Calculated properties

Task: estimate the r²SCAN+D3(BJ) result for Bi₂Se₂Te (R3m, no. 160).
Answer: G_VRH 20.24 GPa, E_VRH 50.36 GPa, energy per atom referenced to the Pm structure -30.03 meV atom⁻¹ and Poisson's ratio (Voigt–Reuss–Hill average) 0.244

Task: estimate the DFT (PBEsol) result for HgCd₃TeSe₃ (R3m, no. 160).
Answer: heat of formation -0.4 eV/atom

Q: What does r2SCAN meta-GGA give for LaPdIn2Si (I4mm) (+1.8% shear strain between [001] and [100])?
A: The electronic DOS in a window of about ±0.2 eV centered on the Fermi energy is 0.282 states/eV per atom, the strain energy is 1.001 meV atom⁻¹ and the shear stress is 0.782 GPa.

Q: What does Stillinger-Weber (force field) give for Zn₃STe₂ (C222, no. 21) (biaxial ε∥ = -0.75%, (001) plane) (remark: doubtful: it relaxed to a cell whose proportions differ from the given one's by over 8%)?
A: The atomic volume is 24 Å^3/atom.

Experimentally, HgSe (F-43m) has a band gap of 0.0 eV (zero-gap material).
Task: estimate the HSE03 result for wurtzite mercuric selenide (P6₃mc, no. 186).
Answer: theoretical bandgap 0.0 eV

Task: estimate the HSE06+D3(BJ) result for Ta₂O₅ (tantalum(V) oxide) (C2/m, no. 12).
Answer: electron band mass 0.43 m0

Q: What does SG4 give for Y₃RuSn₃Ge₂ (P6̄2m, no. 189) (uniaxially strained by -1.5% along [11̄00])?
A: The theoretical bandgap is 0.0 eV.

Q: What does PET-MAD-S 1.6 (machine-learned potential) give for CaLaCuSSe₂ (Cmcm, no. 63)?
A: The G_VRH is 26.03 GPa, the E_VRH is 67.00 GPa, the Poisson's ratio (Voigt–Reuss–Hill average) is 0.287, the longitudinal sound speed in the polycrystalline material is 4.183 km s⁻¹, the transverse wave speed cT in a polycrystalline solid is 2.286 km s⁻¹ and the Debye temperature derived from elastic moduli is 263.0 K.

Q: What does HSE06 hybrid DFT give for MoP2 (Cmc21)?
A: The atomic volume is 14 Å^3/atom.

Task: estimate the HSE12 result for MgIn₂SiN₄ (I4̄2m, no. 121) (biaxial ε∥ = +1.6%, (001) plane).
Answer: theoretical bandgap 2.8 eV

Task: estimate the DFT-LDA result for Fe₄CoAl₂ (R3̄m, no. 166) (pressurized to 6 GPa).
Answer: atomic volume 11 Å^3/atom

Q: What does DFT (PBEsol) give for Y₄SnSbS₂ (P2/m, no. 10)?
A: The heat of formation is -1.5 eV/atom.

Q: What does DFT (PBEsol) give for SiGe₇ (P4̄m2, no. 115) (uniaxially strained by -1.5% along [001])?
A: The strain energy is 1.506 meV atom⁻¹ and the uniaxial tensile stress (negative in compression) is -1.390 GPa.

Task: estimate the DFT-LDA result for AuCl₃ (gold trichloride) (P2₁/c, no. 14) (remark: doubtful).
Answer: direction-averaged hole mass mh (harmonic mean) 2.412 m0

Task: estimate the HSE06 hybrid DFT result for Co₃Pd₅ (P4/mmm, no. 123) (biaxial ε∥ = -1.5%, (001) plane).
Answer: theoretical bandgap 0.0 eV

Task: estimate the DFT (PBEsol) result for Mg₃SSe₂ (P3m1, no. 156).
Answer: Debye temperature derived from elastic moduli 263.6 K

Q: What does DFT (PBEsol) give for CoPtAs (P4/nmm) (remark: doubtful: the cell is unstable against strain in DFT)?
A: The elastic tensor component C11 is 270.7 GPa, the elastic tensor component C12 is 161.6 GPa, the elastic tensor component C13 is 175.9 GPa, the elastic tensor component C33 is 363.1 GPa and the elastic tensor component C44 is -55.58 GPa.

Q: What does SevenNet-l3i5 (machine-learned potential) give for Pb₆SiGeO₂ (P4/mmm, no. 123)?
A: The atomic volume is 26 Å^3/atom.

Q: What does DFT (PBEsol) give for Cr2PdSe6 (P-31m) (at 2 GPa)?
A: The net magnetization is 0.5 Bohr magnetons per atom.

Task: estimate the CAM-B3LYP result for Pb₃H₄Br₂ (P3̄m1, no. 164).
Answer: theoretical direct band gap 5.175 eV

Q: What does r2SCAN meta-GGA give for ScY6GaN8 (P3m1) (on the lattice of ScIn6GaN8)?
A: The average distance from each atom to its closest neighbor is 2.090 angstrom and the average of the 4 shortest interatomic distances from the Y site is 2.169 angstrom.

Q: What does PET-OMat-S (machine-learned potential) give for In₂CdTe₂ (P2₁/m, no. 11)?
A: The heat of formation is -0.2 eV/atom.

Task: estimate the vdW-DF-cx result for CsNbO₃ (caesium niobate) (R3m, no. 160) (remark: without LO-TO splitting).
Answer: highest Γ-point phonon frequency 605 cm⁻¹

Q: What does DFT (PBEsol) give for Ca₆AlSnO₂ (Fm3̄m, no. 225)?
A: The atomic volume is 22 Å^3/atom.

Q: What does HSEsol give for BS (boron monosulfide) (Fmm2, no. 42)?
A: The theoretical direct band gap is 4.187 eV and the median optical transition energy is 8.234 eV.

Q: What does SevenNet-0 (machine-learned potential) give for Ag₄Tl₄S₆TeSe (P1, no. 1) (uniaxially strained by +3.6% along [001])?
A: The strain energy is 1.732 meV atom⁻¹ and the uniaxial tensile stress (negative in compression) is 0.514 GPa.

Task: estimate the r2SCAN meta-GGA result for ScLuO₃ (R3̄c, no. 167) (in the YLuO₃ lattice).
Answer: theoretical bandgap 3.2 eV

Q: What does r2SCAN meta-GGA give for Au₉CuAg₂ (Cmmm, no. 65)?
A: The heat of formation is 0.0 eV/atom.

Q: What does HSE06 hybrid DFT give for Nb₃SnS₅Se₃ (P3m1, no. 156) (pressurized to 0.5 GPa)?
A: The electronic DOS in a window of about ±0.4 eV centered on the Fermi energy is 0.383 states/eV per atom.

Task: estimate the MACE-MPA-0 (machine-learned potential) result for CaCoS2O8 (C2/m) (remark: without LO-TO splitting).
Answer: highest Γ-point phonon frequency 1139 cm⁻¹

Task: estimate the r2SCAN meta-GGA result for Pd₂In₃ (P3̄m1, no. 164).
Answer: theoretical bandgap 0.0 eV

Task: estimate the HSE06 hybrid DFT result for Na3CrH6 (C2/m) (-0.5% biaxial strain in the (001) plane).
Answer: cell length a 9.295 angstrom, unit-cell parameter b 5.383 angstrom, cell parameter along the c axis 5.427 angstrom, ρ 1.878 g/cm3, average distance from each atom to its closest neighbor 1.886 angstrom and shortest center-to-vertex distance in the Na coordination polyhedron 2.186 angstrom